First-principles data

Formula; Space group; Case; Theory; Result
YNbAsO; P4/nmm; neutral Nb vacancy, 32-atom cell; PBEsol+DMFT; "maximum long-time d-shell magnetic moment in the paramagnetic phase 0.137 μB; largest instantaneous d-shell magnetic moment 1.718 μB"
monoclinic SnVS2Se2; Pm; bismuth on the tin site (next to 1 S and 5 Se), 25% Bi doping; PBEsol+DMFT; "maximum long-time d-shell magnetic moment in the paramagnetic phase 0.639 μB; largest instantaneous d-shell magnetic moment 1.905 μB"
clinopyroxene CoSrGe2O6; -; -; PBEsol+DMFT; "maximum long-time d-shell magnetic moment in the paramagnetic phase 2.885 μB; largest instantaneous d-shell magnetic moment 2.906 μB"
Co6Ga2Al4ZnIn; C2/m; -; PBEsol+DMFT; "maximum long-time d-shell magnetic moment in the paramagnetic phase 0.237 μB; largest instantaneous d-shell magnetic moment 1.341 μB; mass enhancement m*/m 1.533"
tetragonal MnCu3Al4 intermetallic; P4/mmm; -; PBEsol+DMFT; "maximum long-time d-shell magnetic moment in the paramagnetic phase 2.477 μB; largest instantaneous d-shell magnetic moment 2.885 μB"
rhombohedral Au6Zn8Sn intermetallic; R-3; cobalt on the zinc site (6-fold site), 1-in-16 replacement; PBEsol+DMFT; "maximum long-time d-shell magnetic moment in the paramagnetic phase 1.891 μB; largest instantaneous d-shell magnetic moment 1.973 μB"
GdNi4Si; Cmmm; -; PBEsol+DMFT; "maximum long-time d-shell magnetic moment in the paramagnetic phase 0.066 μB; largest instantaneous d-shell magnetic moment 1.008 μB; mass enhancement m*/m 1.286"
cubic CoPtZn2 intermetallic; Fm-3m; (110) surface, 8.3 Å thin film; PBEsol+DMFT; "maximum long-time d-shell magnetic moment in the paramagnetic phase 1.327 μB; largest instantaneous d-shell magnetic moment 1.659 μB; mass enhancement m*/m 3.868"
orthorhombic CuTiZrS4 (copper titanium zirconium sulfide); Imma; -; PBEsol+DMFT; "maximum long-time d-shell magnetic moment in the paramagnetic phase 0.349 μB; largest instantaneous d-shell magnetic moment 1.524 μB"
trigonal Hf2NbMn8Al intermetallic; P3m1; neutral aluminum-on-manganese antisite (next to 6 Mn), 36 atoms per supercell; PBEsol+DMFT; "maximum long-time d-shell magnetic moment in the paramagnetic phase 0.921 μB; largest instantaneous d-shell magnetic moment 2.232 μB"
Cr2GaC; R-3m; neutral Cr vacancy, 28-atom cell; PBEsol+DMFT; "maximum long-time d-shell magnetic moment in the paramagnetic phase 0.713 μB; largest instantaneous d-shell magnetic moment 2.046 μB"
triclinic V6Mo intermetallic; P-1; -; PBEsol+DMFT; "maximum long-time d-shell magnetic moment in the paramagnetic phase 0.316 μB; largest instantaneous d-shell magnetic moment 1.909 μB; mass enhancement m*/m 1.319"
NiCo3Al2; P4/mmm; -; PBEsol+DMFT; "maximum long-time d-shell magnetic moment in the paramagnetic phase 0.501 μB; largest instantaneous d-shell magnetic moment 1.459 μB; mass enhancement m*/m 1.971"
MgVO3; Cmcm; Sb substituting for V, 1 in 6; PBEsol+DMFT; "maximum long-time d-shell magnetic moment in the paramagnetic phase 1.017 μB; largest instantaneous d-shell magnetic moment 1.590 μB"
orthorhombic Ta2MoN3 (tantalum molybdenum nitride); Pmc21; (010) surface, 8.9 Å thin film; PBEsol+DMFT; "maximum long-time d-shell magnetic moment in the paramagnetic phase 0.103 μB; largest instantaneous d-shell magnetic moment 1.687 μB; mass enhancement m*/m 1.030"
hexagonal calcium ruthenium trioxide; P6322; yttrium on the calcium site, 1-in-6 replacement; PBEsol+DMFT; "maximum long-time d-shell magnetic moment in the paramagnetic phase 0.921 μB; largest instantaneous d-shell magnetic moment 1.690 μB"
MnFe6Ge6; P6/mmm; Ga substituting for Ge (site 1 of 3), 16.7% Ga; PBEsol+DMFT; "maximum long-time d-shell magnetic moment in the paramagnetic phase 3.500 μB; largest instantaneous d-shell magnetic moment 3.653 μB"
tetragonal Ta4CoP (tantalum cobalt phosphide); P4/mcc; -; PBEsol+DMFT; "maximum long-time d-shell magnetic moment in the paramagnetic phase 0.072 μB; largest instantaneous d-shell magnetic moment 1.447 μB"
tetragonal Fe4IrAl5 intermetallic; P4/mmm; (110) surface, 8.2 Å thin film; PBEsol+DMFT; "maximum long-time d-shell magnetic moment in the paramagnetic phase 1.668 μB; largest instantaneous d-shell magnetic moment 2.190 μB; mass enhancement m*/m 2.995"
cubic MoFe4Pt intermetallic; F-43m; neutral iron-on-platinum antisite, 24 atoms per supercell; PBEsol+DMFT; "maximum long-time d-shell magnetic moment in the paramagnetic phase 2.464 μB; largest instantaneous d-shell magnetic moment 2.747 μB"
cubic ZrNi4In intermetallic; F-43m; -; PBEsol+DMFT; "maximum long-time d-shell magnetic moment in the paramagnetic phase 0.093 μB; largest instantaneous d-shell magnetic moment 1.021 μB"
Mn3B2; P4/mbm; neutral Mn vacancy (4-fold site), 40-atom cell; PBEsol+DMFT; "maximum long-time d-shell magnetic moment in the paramagnetic phase 1.471 μB; largest instantaneous d-shell magnetic moment 2.415 μB"
Y2RuCo; Fm-3m; -; PBEsol+DMFT; "maximum long-time d-shell magnetic moment in the paramagnetic phase 0.362 μB; largest instantaneous d-shell magnetic moment 1.470 μB; mass enhancement m*/m 1.433"
tetragonal Hf4NiGe (hafnium nickel germanide); I422; -; PBEsol+DMFT; "maximum long-time d-shell magnetic moment in the paramagnetic phase 0.063 μB; largest instantaneous d-shell magnetic moment 1.045 μB; mass enhancement m*/m 1.040"
tetragonal YRu2Ga2B (yttrium ruthenium gallium boride); P4/mmm; -; PBEsol+DMFT; "maximum long-time d-shell magnetic moment in the paramagnetic phase 0.045 μB; largest instantaneous d-shell magnetic moment 1.467 μB"
tetragonal Hf5MnRh4 intermetallic; P4/mmm; -; PBEsol+DMFT; "maximum long-time d-shell magnetic moment in the paramagnetic phase 0.168 μB; largest instantaneous d-shell magnetic moment 1.768 μB; mass enhancement m*/m 1.095"
cubic V4CuTe8 (vanadium copper telluride); F-43m; (001) surface, 5.4 Å thin film; PBEsol+DMFT; "maximum long-time d-shell magnetic moment in the paramagnetic phase 1.502 μB; largest instantaneous d-shell magnetic moment 2.323 μB; mass enhancement m*/m 2.479"
cubic MnRhNiGa intermetallic; F-43m; (110) surface, 8.3 Å thin film; PBEsol+DMFT; "maximum long-time d-shell magnetic moment in the paramagnetic phase 4.000 μB; largest instantaneous d-shell magnetic moment 4.088 μB"
tetragonal La2Rh2Au intermetallic; P4/mbm; (100) surface, 3.7 Å thin film; PBEsol+DMFT; "maximum long-time d-shell magnetic moment in the paramagnetic phase 0.065 μB; largest instantaneous d-shell magnetic moment 1.202 μB; mass enhancement m*/m 1.067"
hexagonal V2CS; P63/mmc; -; PBEsol+DMFT; "maximum long-time d-shell magnetic moment in the paramagnetic phase 0.200 μB; largest instantaneous d-shell magnetic moment 1.796 μB"
zinc-blende ZnTe; -; vanadium on the zinc site, 25% V doping; PBEsol+DMFT; "maximum long-time d-shell magnetic moment in the paramagnetic phase 2.987 μB; largest instantaneous d-shell magnetic moment 3.134 μB"
CoPt4Ni; P4/mmm; (110) surface, 3.8 Å film; PBEsol+DMFT; "maximum long-time d-shell magnetic moment in the paramagnetic phase 1.780 μB; largest instantaneous d-shell magnetic moment 1.974 μB; mass enhancement m*/m 3.148"